{"formula": "matlockite-type BaFBr", "case": "neutral Br interstitial, cell size N_atoms = 24", "xc": "LDA", "remark": "doubtful", "total magnetic moment per cell [Bohr magnetons]": 0.331, "maximum spin magnetic moment on a single atom [Bohr magnetons]": 0.098}
{"formula": "LaBi₂FeO₆", "sg": "R3", "case": "Cd-on-Bi substitution (6-fold site), site fraction 1/6", "xc": "PBE", "remark": "doubtful: the result may owe much to the strain of another method's geometry", "total magnetic moment per cell [Bohr magnetons]": 12}
{"formula": "ScAl₂N₃", "sg": "P6₃mc", "case": "neutral vacancy on the N sublattice (next to 1 Al and 3 Sc), cell size N_atoms = 48", "xc": "PBEsol", "total magnetic moment per cell [Bohr magnetons]": 1, "maximum spin magnetic moment on a single atom [Bohr magnetons]": 0.086}
{"formula": "GeSi₂O₆", "sg": "C2", "case": "B-on-Si substitution, with 12.5% boron", "xc": "PBEsol", "total magnetic moment per cell [Bohr magnetons]": 1, "maximum spin magnetic moment on a single atom [Bohr magnetons]": 0.173}